r2SCAN predicts that the interstitial-substitutional B-P pair (P on the Cu site) in Cu in Fm-3m (108-site supercell, pair distance 1.86 Å, no shared host neighbors, B coordinated to 5 Cu) has an excess relaxation volume of the pair over the two separated defects combined of 0.5 Å3, a maximum host-atom displacement of 0.16 Å, a Bader charge on B of 0.09 e, a shortest B-Cu interatomic distance of 2.01 Å, a Bader charge on P of -0.73 e and a shortest P-Cu interatomic distance of 2.26 Å.